DFT results

Task: estimate the r²SCAN+rVV10 result for the band of the Ge-H stretch of GeH bonded to Ge and two Si (one mode per cell) at the reacting site after the step H2O(g) → OH* + H* (at the two atoms of one dimer (bare Ge and bare Ge)) on (2×1) Si(001) with H termination everywhere else (cell covering 2.4 square nanometres) (remark: the product may have lower forms).
Answer: harmonic wavenumber 2074 cm-1, anharmonic wavenumber (Morse estimate) 1993 cm-1 and harmonic wavenumber with D in place of H 1476 cm-1